Computed values

Crystal  Symmetry  Case  experiment  Theory  Remark  Result
AlIn4PAs4(11-20) surface  R3m  film thickness 4.3 Å  -  DFT-PBE  -  ionization potential 5.28 eV
Li2GeO3  Cmc21  (100) surface, 14.5 Å film  -  DFT-PBE  -  electron affinity 2.61 eV
ZnMgTe2  P3m1  -  -  DFT-PBEsol  -  calculated widest gap near the Fermi level 1.259 eV; calculated gap between filled and empty levels 1.259 eV
α-AlF3  -  Ga-for-Al substitution (GaAl), 1 in every 8 substituted  -  DFT-r2SCAN  doubtful  substitution energy 4.12 eV
anatase TiO2  I41/amd  (100) surface, 7.6 Å film  TiO2 (anatase, I41/amd): ionisation energy 7.3 eV (valence band maximum relative to vacuum)  DFT-PBEsol  -  ionization potential 7.24 eV
CdMgS2(11-20) surface  P3m1  film thickness 12.2 Å  -  PBE+D3  -  electron affinity 3.88 eV
NiPtGeSi(100) surface  Pmn2_1  film thickness 3.5 Å  -  DFT-PBE  -  work function 4.82 eV
InBiSb4Te9  Cm  -  -  PBE+D3(BJ)  -  volume 31.6 Å³ per atom